Calculated properties

Ti substituting for Ir at the coincidence interface of IrAl(110) with O-terminated α-quartz SiO2(0001) (one solute atom per 1.27 nm², matched at 10:6 surface cells, rotated by 0°, SiO2 strained by 1.4% and -0.6%) was studied in r²SCAN (remark: not checked against measurements; an idealized interface, with no sites tried inside the SiO2; the partner has distorted; the host has moments that may be an artifact), where its segregation energy from a substitutional site in bulk IrAl (negative if bound) (most stable site) equals -4.49 eV.